DFT results

1. BiFeF6 (bismuth iron fluoride) (R-3): r2SCAN+SOC orbital moments (spins along [−0.18 1 0.04], Fe) 0.012 μB, orbital moments (spins along [1 0.66 −0.15], Fe) 0.012 μB
2. WMnRh2 (P4/mmm): r2SCAN+SOC orbital moments (spins along c, W) -0.079 μB, orbital moments (spins along c, Mn) 0.006 μB, orbital moments (spins along a, W) -0.055 μB, orbital moments (spins along a, Mn) 0.009 μB
3. ZnInMoF6 (zinc indium molybdenum fluoride) (P312): r2SCAN+SOC orbital moments (spins along c, Mo) -0.075 μB, orbital moments (spins along [1 −1 0], Mo) -0.067 μB
4. Zr3FeIr2 intermetallic (Cmmm): r2SCAN+SOC orbital moments (spins along a, Fe) 0.031 μB
5. Ti4FeRu intermetallic (Amm2): r2SCAN+SOC orbital moments (spins along c, Fe) 0.024 μB, orbital moments (spins along b, Fe) 0.023 μB
6. MnRhSi (manganese rhodium silicide) (Pnma): r2SCAN+SOC orbital moments (spins along a, Mn) 0.021 μB, orbital moments (spins along a, Si) 0.001 μB, orbital moments (spins along c, Mn) 0.020 μB, orbital moments (spins along c, Rh) 0.015 μB, orbital moments (spins along c, Si) -0.002 μB
7. MnRh3Al2 intermetallic (P4/mmm): r2SCAN+SOC orbital moments (spins along c, Mn) 0.016 μB, orbital moments (spins along a, Mn) 0.017 μB
8. LaMnRuC2 (lanthanum manganese ruthenium carbide) (I-4m2): r2SCAN+SOC orbital moments (spins along c, La) -0.009 μB, orbital moments (spins along c, Mn) 0.027 μB, orbital moments (spins along a, La) -0.008 μB, orbital moments (spins along a, Mn) 0.028 μB